First-principles data

We ran DFT (LDA) on orthorhombic Te3MoO12 (Cmmm, #65) (remark: doubtful) and found that its N(E) within ~0.4 eV of E_F is 0.088 states/eV per atom.
When Au3Ag4In5 (P3m1) (+1% biaxial strain in the (0001) plane, other dimensions held) is calculated with optB88-vdW, the N(E) within ~0.4 eV of E_F is 0.343 states/eV per atom.
We ran optB88-vdW on Sr3Rh2S7 (I4/mmm) and found that its N(E) within ~0.4 eV of E_F is 0.510 states/eV per atom.
When orthorhombic Pt3NiSi4 (Cmc2_1, #36) is calculated with DFT-PBE, the N(E) within ~0.4 eV of E_F is 0.259 states/eV per atom.
We ran SCAN on rhombohedral Pd3Ni4 (R3m, #160) (non-spin-polarized) (remark: doubtful) and found that its N(E) within ~0.4 eV of E_F is 1.793 states/eV per atom.
We ran rev-vdW-DF2 on SnMoSe4 (P-3m1) and found that its N(E) within ~0.4 eV of E_F is 0.303 states/eV per atom.
When orthorhombic Nb3MoO8 (Cmmm, #65) is calculated with SCAN (remark: doubtful: the cells may be in different spin or electronic states, so their differences needn't come from the stated change), the N(E) within ~0.4 eV of E_F is 0.255 states/eV per atom, the spin polarization near the Fermi level is -44.24 % and the maximum site-projected spin moment is 2.055 μB.
We ran DFT-PBEsol on rhombohedral PbRe2O6 (R-3m, #166) and found that its N(E) within ~0.4 eV of E_F is 0.410 states/eV per atom.
We ran DFT-PBEsol on monoclinic Pt2Ni6GeSi7 (Pm, #6) (under an applied pressure of 5 GPa) and found that its N(E) within ~0.4 eV of E_F is 0.293 states/eV per atom.
We ran DFT-PBE on Nb2WCN2 (Imm2) and found that its N(E) within ~0.4 eV of E_F is 0.133 states/eV per atom and its ΔE relative to the Amm2 configuration is 5.594 meV atom⁻¹.
We ran DFT (LDA) on trigonal Ag2Cu7Sn2Bi (P3m1, #156) and found that its N(E) within ~0.4 eV of E_F is 0.251 states/eV per atom.
We ran r2SCAN+rVV10 on trigonal Ga4GeTe7 (P-3m1, #164) and found that its N(E) within ~0.4 eV of E_F is 0.375 states/eV per atom.
When trigonal Na4Ga4SSe7 (P3m1, #156) is calculated with PBE+D3(BJ), the N(E) within ~0.4 eV of E_F is 0.772 states/eV per atom.
We ran DFT-PBE on monoclinic HfZrN2 (C2/m, #12) (+1% [100] uniaxial strain) and found that its N(E) within ~0.4 eV of E_F is 0.320 states/eV per atom, its energy relative to the unstrained structure is 1.147 meV atom⁻¹ and its uniaxial stress (tension positive) is 3.226 GPa.
When LiVF4 (I41md) (+1.2% biaxial strain in the (100) plane) is calculated with DFT-PBEsol (remark: doubtful), the N(E) within ~0.4 eV of E_F is 0.508 states/eV per atom and the spin polarization near the Fermi level is 100 %.
When Pb11Bi (Pmm2) (+0.8% uniaxial strain along [001]) is calculated with DFT-PBEsol (remark: doubtful), the N(E) within ~0.4 eV of E_F is 0.466 states/eV per atom.
When Pt5Te4 (P21/c) is calculated with TPSS, the N(E) within ~0.4 eV of E_F is 0.371 states/eV per atom.
We ran DFT (LDA) on hexagonal HfV4C3 (P6_3/mmc, #194) and found that its N(E) within ~0.4 eV of E_F is 0.719 states/eV per atom.
We ran DFT (LDA) on trigonal NiSiN2 (P3m1, #156) and found that its N(E) within ~0.4 eV of E_F is 0.528 states/eV per atom.
We ran revPBE on tetragonal VO2 (P4_2nm, #102) (remark: not the ground state) and found that its N(E) within ~0.4 eV of E_F is 0.600 states/eV per atom and its maximum site-projected spin moment is 0.841 μB.
We ran DFT-PBEsol on tetragonal Mn2Fe2Co10NiPd (I4/mmm, #139) (-1% biaxial strain parallel to (001)) and found that its N(E) within ~0.4 eV of E_F is 1.360 states/eV per atom, its spin polarization near the Fermi level is -3.68 %, its maximum site-projected spin moment is 2.691 μB, its energy relative to the unstrained structure is 2.319 meV atom⁻¹ and its mean biaxial stress (tension positive) is -3.121 GPa.
When tetragonal MnPt2Ni9 (P4/mmm, #123) is calculated with DFT-PBEsol, the N(E) within ~0.4 eV of E_F is 1.381 states/eV per atom, the spin polarization near the Fermi level is -42.28 % and the maximum site-projected spin moment is 3.383 μB.
We ran DFT-PBE on monoclinic WZrSi2O8 (Pm, #6) and found that its N(E) within ~0.4 eV of E_F is 0.229 states/eV per atom.
We ran DFT (LDA) on trigonal W3TiS7Se (P3m1, #156) and found that its N(E) within ~0.4 eV of E_F is 0.160 states/eV per atom.
We ran PBE+D3(BJ) on Ag3Cu9Sn4 (Pm) (remark: doubtful) and found that its N(E) within ~0.4 eV of E_F is 0.254 states/eV per atom.
When tetragonal Pd3Ni4Ge4Si (I4mm, #107) (-1% biaxial strain parallel to (001)) is calculated with DFT (r2SCAN), the N(E) within ~0.4 eV of E_F is 0.387 states/eV per atom, the energy relative to the unstrained structure is 2.140 meV atom⁻¹ and the mean biaxial stress (tension positive) is -2.417 GPa.
When monoclinic ZrTa7C8 (P2/m, #10) (under an applied pressure of 7.5 GPa) is calculated with rSCAN, the N(E) within ~0.4 eV of E_F is 0.295 states/eV per atom.
When hexagonal ThMn2 (P6_3/mmc, #194) (non-spin-polarized) is calculated with DFT-PBEsol, the N(E) within ~0.4 eV of E_F is 1.862 states/eV per atom and the energy relative to the FM-initialized state is 95.54 meV per Mn atom.
When monoclinic WSiC2 (Pm, #6) (+1.5% [010] uniaxial strain) is calculated with PW91, the N(E) within ~0.4 eV of E_F is 0.353 states/eV per atom.
When cubic CrGa4 (Im-3m, #229) is calculated with DFT (r2SCAN), the N(E) within ~0.4 eV of E_F is 0.125 states/eV per atom.
We ran GFN1-xTB (tight binding) on orthorhombic W2MoReS8 (Pmm2, #25) (remark: doubtful: it relaxed to a cell whose proportions differ from the given one's by over 8%) and found that its N(E) within ~0.4 eV of E_F is 0.216 states/eV per atom, its G_VRH is 26.08 GPa and its Young's modulus (Voigt–Reuss–Hill average) is 67.55 GPa.
When trigonal Bi2SbSe3 (P3m1, #156) (using the Bi2SbTe3 cell parameters) is calculated with WC, the N(E) within ~0.4 eV of E_F is 0.146 states/eV per atom.